orthorhombic CdBeTe2 (No. 26) was studied in r2SCAN meta-GGA, where its r2SCAN gap without the coupling equals 1.92 eV.
Ba3SiI2 (Fddd) was studied in r²SCAN+rVV10, where its hole mass (along c) equals 5.1 m_e, its hole mass (along b) equals 6.9 m_e and its hole mass (along a) equals 9.8 m_e.